Compound; System; Functional; Zero-point energy EZP [eV]
gaseous Al(acac)2; name: bis(acetylacetonato)aluminium; ωB97X-D3(BJ); 6.201
gaseous IrMe(CO)4⁺; doublet, cation of: tetracarbonyl(methyl)iridium; ωB97X-D3(BJ); 1.918